Computed values

| Crystal | Symmetry | Method | Density ρ [g cm⁻³] | Energy above the lowest-energy combination of other phases [meV/atom] | Cohesive energy [eV/atom] |
|---|---|---|---|---|---|
| SrMgPF | P4/nmm, #129 | r2SCAN+rVV10 | 3.44 | 18 | 4.36 |